Simulation summary

formula, method, remark, harmonic free energy of adsorption at 10 Pa (200 °C) [eV], harmonic free energy of adsorption at 10 Pa (300 °C) [eV], harmonic free energy of adsorption at 10 Pa (400 °C) [eV]
cyclo[C(CHCH3)CHCHCHCH] adsorbed on Rh(211), r2SCAN+rVV10//rev-vdW-DF2, the same calculation in rev-vdW-DF2 missed its lab check on binding energies; the slab's lower magnetic state isn't used, -2.74, -2.44, -2.14
SiHCl3 on Si-terminated tetragonal MoSi2(112), rev-vdW-DF2, this method missed its lab check on binding energies, 0.79, 1.03, 1.26
cyclo[CH2CH2CH2CHCH] adsorbed on Mo(111), r2SCAN+rVV10//rev-vdW-DF2, the same calculation in rev-vdW-DF2 missed its lab check on binding energies, -0.66, -0.38, -0.10
cyclo[C(CH2CH3)CH2CH2CH2CH]* on Ru(10-15), optB88-vdW//rev-vdW-DF2, the same calculation in rev-vdW-DF2 missed its lab check on binding energies, -0.76, -0.47, -0.19